| crystal | symmetry | case | functional | result |
|---|---|---|---|---|
| In2P2SnO8 | P-3 | - | r2SCAN+rVV10 | lattice parameter along the a axis 4.877 angstrom; lattice parameter c 9.857 angstrom; mass density 4.402 g/cm^3; nearest-neighbor distance averaged over all atoms 1.772 angstrom |
| In2La4O | I4/mmm | - | DFT (r2SCAN) | lattice parameter along the a axis 4.928 angstrom; lattice parameter c 17.46 angstrom; mass density 6.276 g/cm^3; nearest-neighbor distance averaged over all atoms 2.866 angstrom |
| ZnAg2SiO4 | I-4 | - | DFT (r2SCAN) | lattice parameter along the a axis 4.999 angstrom; lattice parameter c 8.288 angstrom; mass density 5.985 g/cm^3; nearest-neighbor distance averaged over all atoms 1.864 angstrom |
| Pb2Sn4STe5 | P3m1 | +3% uniaxial strain along [11-20] | hybrid DFT (HSE06) | lattice parameter along the a axis 4.542 angstrom; lattice parameter c 21.55 angstrom; mass density 6.675 g/cm^3; nearest-neighbor distance averaged over all atoms 2.986 angstrom; minimum first-shell distance around S 2.635 angstrom; d_max from S to its first coordination shell 3.281 angstrom |